Computed values

| Compound | Theory | Remark | Formation energy when neutral (from diamond-structure Si and bcc W) [eV] |
|---|---|---|---|
| Si on W's site in free-standing monolayer 2H-WS2 | rev-vdW-DF2 | not checked against measurements | 4.18 |